Computed values

r2SCAN run on Si, Te–N complex (Te_{Si}–N_{Si}), charge state +1 (remark: such values missed their lab check; one k-point can split like atoms by about 0.3 eV; the frozen core may make Si's shifts 10 to 20% too large) finished: Si 2p binding-energy shift from the defect-free crystal in the initial-state approximation (average of 3 atoms 2.5 Å from the defect center) = 1.10 eV, Si 2p binding-energy shift from the defect-free crystal in the initial-state approximation (average of 3 atoms 3.5 Å from the defect center) = 0.81 eV, Si 2p binding-energy shift from the defect-free crystal in the initial-state approximation (average of 6 atoms 3.8 Å from the defect center) = 0.40 eV, Si 2p binding-energy shift from the defect-free crystal in the initial-state approximation (average of 3 atoms 4.6 Å from the defect center) = 0.07 eV